DFT results

With HSE06@PBE, we obtain for a sheet of GeSb2S2Te2 (+1.6% biaxial strain in its plane) (remark: doubtful) a valence band maximum below the vacuum level of 6.7 eV. With DFT-LDA, we obtain for an ultrathin sheet of Bi$_{2}$InSbS$_{6}$ (remark: doubtful) a valence band maximum below the vacuum level of 6.4 eV. With SCAN, we obtain for an ultrathin sheet of GeBi$_{2}$Te$_{4}$ (uniaxially strained by +2% along a shortest lattice vector) (remark: doubtful) a valence band maximum below the vacuum level of 4.8 eV. With rSCAN, we obtain for an ultrathin sheet of SnGeSeTe (uniaxially strained in-plane by +0.8%, normal to a shortest lattice vector) (remark: doubtful) a valence band maximum below the vacuum level of 4.0 eV. With r2SCAN meta-GGA, we obtain for an ultrathin sheet of PbSe a valence band maximum below the vacuum level of 4.6 eV. Calculations on a sheet of BiSb3Te6 with PBE0@PBE yield a valence band maximum below the vacuum level of 5.7 eV. With GGA-PBEsol, we obtain for an ultrathin sheet of SnPtSe$_{4}$ a valence band maximum below the vacuum level of 5.5 eV. With GGA-PBEsol, we obtain for an ultrathin sheet of PbS (lattice fixed to that of PbSe) a valence band maximum below the vacuum level of 4.8 eV. With r2SCAN meta-GGA, we obtain for an ultrathin sheet of Bi$_{2}$Se$_{2}$Te (biaxially strained in plane by -1.6%) a valence band maximum below the vacuum level of 6.0 eV. With HSEsol, we obtain for an ultrathin sheet of ZrSnS$_{4}$ a valence band maximum below the vacuum level of 7.3 eV. With RPBE, we obtain for an ultrathin sheet of GaS a valence band maximum below the vacuum level of 6.2 eV. With PW91, we obtain for an ultrathin sheet of Sn$_{3}$GeSSe$_{7}$ a valence band maximum below the vacuum level of 6.1 eV. With LAK, we obtain for a sheet of HfZrTiSe6 a valence band maximum below the vacuum level of 5.9 eV. With PBE0@PBE, we obtain for an ultrathin sheet of WSTe (biaxially strained in plane by +0.5%) (remark: doubtful) a valence band maximum below the vacuum level of 4.9 eV. Calculations on an ultrathin sheet of BiIn$_{3}$Se$_{3}$Te$_{3}$ with WC (remark: doubtful) yield a valence band maximum below the vacuum level of 5.5 eV. With RPBE, we obtain for an ultrathin sheet of LuTaS$_{2}$Se$_{2}$ (biaxially strained in plane by +0.5%) (remark: doubtful) a valence band maximum below the vacuum level of 5.7 eV. With DFT-LDA, we obtain for an ultrathin sheet of SrBiSe$_{2}$F a valence band maximum below the vacuum level of 5.4 eV. Calculations on an ultrathin sheet of CdF$_{2}$ with rSCAN yield a valence band maximum below the vacuum level of 9.1 eV. Calculations on an ultrathin sheet of MoSTe (biaxially strained in plane by -1.5%) with DFT-LDA (remark: doubtful) yield a valence band maximum below the vacuum level of 4.6 eV. Calculations on a sheet of Sb2Ge3O9 (+1.5% uniaxial strain in its plane, at right angles to a shortest lattice vector) with PBE0@PBE yield a valence band maximum below the vacuum level of 7.8 eV. Calculations on an ultrathin sheet of ScCl$_{3}$ with r2SCAN meta-GGA yield a valence band maximum below the vacuum level of 8.6 eV. With HSE03, we obtain for an ultrathin sheet of SnAsSe$_{3}$ (uniaxially strained in-plane by +2.4%, normal to a shortest lattice vector) a valence band maximum below the vacuum level of 5.4 eV. With PBE+D4, we obtain for an ultrathin sheet of GaSbSeTe$_{2}$ (remark: doubtful) a valence band maximum below the vacuum level of 5.1 eV. With DFT-LDA, we obtain for a sheet of BiAsSTe2 (remark: doubtful) a valence band maximum below the vacuum level of 5.3 eV. With r2SCAN+rVV10, we obtain for a sheet of CrBr3 a valence band maximum below the vacuum level of 7.0 eV. With GGA-PBEsol, we obtain for a sheet of GeSSe (on the lattice of SnSSe) (remark: doubtful) a valence band maximum below the vacuum level of 6.3 eV. With GGA-PBEsol, we obtain for an ultrathin sheet of ordered SnS$_{0.5}$Se$_{0.5}$ (+3.2% in-plane uniaxial strain perpendicular to the shortest lattice vector, other dimensions fixed) a valence band maximum below the vacuum level of 4.6 eV. With revPBE, we obtain for an ultrathin sheet of Mg$_{2}$SnSe$_{6}$S (remark: doubtful) a valence band maximum below the vacuum level of 6.1 eV. With r2SCAN meta-GGA, we obtain for a sheet of SnCdSe2 (on the lattice of SnHgSe2) (remark: doubtful) a valence band maximum below the vacuum level of 5.7 eV. Calculations on an ultrathin sheet of WS$_{2}$ (biaxially strained in plane by +2.4%) with DFT-LDA yield a valence band maximum below the vacuum level of 5.9 eV. Calculations on a sheet of W3S4Se2 with PW91 (remark: doubtful) yield a valence band maximum below the vacuum level of 5.8 eV. Calculations on a sheet of GaTe with GGA-PBEsol yield a valence band maximum below the vacuum level of 5.3 eV.